Calculated properties

Q: What does r²SCAN give for cubic PdNbSe (No. 198) (in the PdSbSe lattice)?
A: The mean distance to the nearest neighbour is 2.637 Å and the mean distance from the Nb site to its 4 nearest neighbours is 2.640 Å.

Q: What does rVV10 give for orthorhombic TaCoTe₅ (No. 63)?
A: The bulk modulus is 40 GPa.

Q: What does GGA-PBEsol give for tetragonal HfVCoSi₂ (No. 119) (in the HfZrCoSi₂ lattice)?
A: The mean distance to the nearest neighbour is 2.496 Å and the mean distance from the V site to its 8 nearest neighbours is 2.914 Å.

Q: What does HSE06+D3(BJ) give for monoclinic C₅H₈N₄O₄ (No. 9)?
A: The calculated band gap is 5.04 eV.

Q: What does vdW-DF2 give for monoclinic CoAsO₄ (No. 10)?
A: The hole mass (harmonic mean over directions) is 3.133 m_e.

Q: What does HSE give for Sc2MoS (R-3m)?
A: The net magnetic moment is 0.43 μB/atom.

Task: estimate the LDA result for monoclinic InSH (No. 6) (+1% strain applied along the [001] axis).
Answer: mean electron effective mass 0.29 m_e

Task: estimate the SevenNet-0 (machine-learned potential) result for rhombohedral Pb₂Cd₃Se₃Te₂ (No. 160) (remark: without LO-TO splitting).
Answer: highest zone-center phonon frequency 162 cm-1

Q: What does MS2 give for tetragonal ordered Ga₂CS₀.₅Se₀.₅ (No. 82)?
A: The hole mass (harmonic mean over directions) is 0.285 m_e.

Task: estimate the GGA-PBEsol result for orthorhombic MgNb₃Ir₂NiIn₂ (No. 38) (in the MgZr₃Ir₂NiIn₂ lattice).
Answer: density of states within about 0.2 eV of the Fermi level 0.734 states/eV per atom

Q: What does r2SCAN+D3(BJ) give for AgS2TaO7 (Cmcm) (+0.8% biaxial strain in the (100) plane)?
A: The hole mass (harmonic mean over directions) is 4.042 m_e.

Q: What does GGA-PBEsol give for Mn4Fe2GaGe (Pmmm) (remark: doubtful: the average over energy may be far from the value at the Fermi level itself, and can even change the other way)?
A: The density of states within about 0.2 eV of the Fermi level is 0.741 states/eV per atom.

Q: What does vdW-DF-C09 give for tetragonal MnFe₃Pt (No. 107)?
A: The density of states within about 0.2 eV of the Fermi level is 1.168 states/eV per atom, the spin polarisation near the Fermi level is -3.00 % and the largest spin moment on one atom is 2.965 μB.

Q: What does GGA-PBEsol give for tetragonal NaPb₂GaO₄ (No. 121)?
A: The volume is 17.3 Å³/atom.

Q: What does r2SCAN+D3(BJ) give for rhombohedral SiAsH₆F (No. 160)?
A: The volume is 14.7 Å³/atom.

Q: What does GGA-PBEsol give for brannerite-type ZnV2O6 (C2/m) (+2% uniaxial strain along [001])?
A: The hole mass (harmonic mean over directions) is 1.346 m_e.